SrMnP in P4/nmm, neutral P-on-Mn antisite, 24-atom cell by GGA-PBEsol (remark: doubtful) → average outward relaxation of the first-neighbor shell around the defect 0.275 angstrom, maximum host-atom displacement 0.299 angstrom
layered LiRhO2, neutral Rh-on-Li antisite defect (Rh_Li), cell size N_atoms = 28 by HSE → average outward relaxation of the first-neighbor shell around the defect 0.061 angstrom, maximum host-atom displacement 0.069 angstrom
Ba3Al5 in P6_3/mmc, hexagonal, neutral missing Ba atom (V_Ba) (14-fold site), cell size N_atoms = 32 by r²SCAN → average outward relaxation of the first-neighbor shell around the defect -0.084 angstrom, maximum host-atom displacement 0.525 angstrom
Cs2HgClBr3 in Immm, orthorhombic, neutral missing Cs atom (V_Cs), cell size N_atoms = 35 by r²SCAN → average outward relaxation of the first-neighbor shell around the defect 0.105 angstrom, maximum host-atom displacement 0.205 angstrom
Ba3Pt7Cu2 in R-3m, rhombohedral, neutral missing Ba atom (V_Ba) (20-fold site), cell size N_atoms = 36 by r²SCAN → average outward relaxation of the first-neighbor shell around the defect -0.063 angstrom, maximum host-atom displacement 0.279 angstrom
Hf3Se4Te2 in P3m1, trigonal, neutral missing Se atom (V_Se) (site 3 of 4), cell size N_atoms = 36 by r2SCAN+D3(BJ) → average outward relaxation of the first-neighbor shell around the defect 0.022 angstrom, maximum host-atom displacement 0.027 angstrom
MgZr3N in Cmcm, orthorhombic, neutral missing Zr atom (V_Zr) (15-fold site), cell size N_atoms = 30 by r²SCAN → average outward relaxation of the first-neighbor shell around the defect 0.090 angstrom, maximum host-atom displacement 0.147 angstrom
Co6Ga5Ge in Cmmm, orthorhombic, neutral missing Co atom (V_Co) (next to 6 Co, 6 Ga and 2 Ge), cell size N_atoms = 36 by r²SCAN → average outward relaxation of the first-neighbor shell around the defect -0.019 angstrom, maximum host-atom displacement 0.080 angstrom